Simulation summary

At the EV93 level, a neutral yttrium vacancy in CuY3SiSe7 (space group P63) (24-site supercell) (remark: doubtful: the moment doesn't fit the electron count, so bands are partly filled on this k-mesh) shows a total spin magnetic moment of the cell of 0.749 Bohr magnetons and a highest spin moment of any atom of 0.223 Bohr magnetons.
At the SOGGA level, the (11-20) surface of TaWC2 (space group P-6m2) (7.4 Å film) (remark: doubtful: it includes the strain energy of another functional's geometry) shows an E_surf of 3.57 J m-2.
At the PET-OMat-S (machine-learned potential) level, the (11-20) surface of Co3AgCu2 (space group P3m1) (6.4 Å film) shows an E_surf of 1.57 J m-2.
At the LDA level, SnZrS4 (space group P21/m) shows a formation energy per atom of -1.10 eV/atom.
At the MACE-MPA-0 (machine-learned potential) level, Sn substituting for B in BN (space group F-43m) (1 in 27) shows a ΔE_sub of 10.58 eV.
At the PBEsol level, a neutral gallium vacancy in Ga4Co2Mn (space group P4/mmm) (28-site supercell) shows an average outward relaxation of the first-neighbor shell around the defect of -0.035 angstrom and a maximum host-atom displacement Δr_max of 0.134 angstrom.
At the HSE06 level, a mercury dopant on a gold site in InAuBa2O4 (space group P4/mmm) (sublattice concentration 1/4) shows a calculated max. energy gap near E_F of 1.149 eV, a calculated energy gap between occupied and unoccupied states of 0.599 eV, a total spin magnetic moment of the cell of 1 Bohr magnetons and a highest spin moment of any atom of 0.235 Bohr magnetons.
According to EAM (force field), MoW5Ta6 (space group Immm) has a volume of 16.8 A^3/atom.
At the PET-OMAD-S+D3(BJ) (machine-learned potential) level, a neutral Ti interstitial in HfTi4S10 (space group P-3m1) (60-atom cell, from the pure elements) shows an energy of formation of -2.94 eV.
At the HISS level, titanium digermanide (TiGe2) (space group P6222) shows a calculated bandgap of 0.00 eV. In the lab, TiGe2 (Fddd) shows a band gap of 0 eV (metallic, no gap).
At the v2-sregTM level, PbSr2Ge2(100) (space group Cmmm) (8.1 Å thin film) shows an average DOS within approximately ±0.2 eV of the Fermi level of 0.724 states/eV per atom.
According to r2SCAN, Sn2AuPd8(100) (space group C2/m) (13.3 Å thin film) has an average DOS within approximately ±0.2 eV of the Fermi level of 0.475 states/eV per atom.
At the PBEsol level, CdCrO6I (space group P312) (remark: not the ground state; doubtful: the moment doesn't fit the electron count, so bands are partly filled on this k-mesh) shows an average DOS within approximately ±0.4 eV of the Fermi level of 0.293 states/eV per atom, a spin polarization near the Fermi level of 80.78 % and a highest spin moment of any atom of 2.263 Bohr magnetons.
According to LDA+U, NbVO4 (space group C2/c) has a highest spin moment of any atom of 1.831 Bohr magnetons.
According to BEEF-vdW, a silver dopant on a platinum site (14-fold site) in Pt3Sc2Ca (space group P4/mmm) (sublattice concentration 1/12) has an average DOS within approximately ±0.4 eV of the Fermi level of 0.564 states/eV per atom.
According to SCAN+rVV10, Li2H8AsPC2O6 (space group P21) (remark: doubtful: it includes the strain energy of another functional's geometry) has a formation energy referenced to the P21/c phases of LiH4PCO3 and LiH4AsCO3 of 0.871 meV atom⁻¹.